| Crystal | Space group | System | Functional | Result |
|---|---|---|---|---|
| monoclinic IrRh2Co3Ni2 | C2/m | - | DFT (PBEsol) | cell volume per atom 11.8 Å³ per atom |
| orthorhombic Sr2BeP2 | Cmc2_1 | - | DFT (r2SCAN) | calculated band gap E_g 0.00 eV |
| purple gold (AuAl2) | - | Au-site Sn, Sn doping level: 5% | DFT (PBEsol) | DOS within ~0.4 eV of E_F 0.282 states/eV per atom |
| monoclinic ordered K0.5Na0.5LiTiCrSe4 | C2/m | - | MS0 | maximum spin magnetic moment on a single atom 3.058 μB |
| triclinic ScSb3Se6 | P1 | neutral Se monovacancy (site 2 of 6), 30-atom supercell | HSE06+D3(BJ) | calculated energy gap between occupied and unoccupied states 0.129 eV |
| tetragonal WNi4 | I4/m | (101) surface plane, 9.0 Å thick film | HISS | work function φ 4.70 eV |
| Hg5Se2Te3 | I-4m2 | (100) surface, 9.0 Å film | DFT (PBEsol) | ionization energy 4.99 eV |
| tetragonal Hf6VCN6 | I4/mmm | - | rVV10+U | DOS within ~0.4 eV of E_F 0.368 states/eV per atom |